First-principles data

When AuAsS2 [Cm] is calculated with HSE06+D3(BJ), the calculated minimum direct energy gap is 0.722 eV.
When ordered HgS0.25Se0.5Te0.25 [P-4m2, tetragonal] is calculated with HISS+SOC (remark: doubtful: the gap is so narrow that the bands may be crossed or inverted), the calculated minimum direct energy gap is 0.077 eV.
We ran hybrid DFT (HSE06) on GaNaTe2 [I4/mcm, tetragonal] and found that its calculated minimum direct energy gap is 1.092 eV.
We ran DFT (PBEsol) on CsRbLi2Zn2O4 [C222] (-1% uniaxial strain along [001]) and found that its calculated minimum direct energy gap is 2.434 eV.